Simulation summary

[rMS-RPBEl] Ti2AlC MAX phase (P63/mmc): computed bandgap energy = 0.0 eV; vs lab value: band gap 0 eV (MAX phase, a metal, no gap)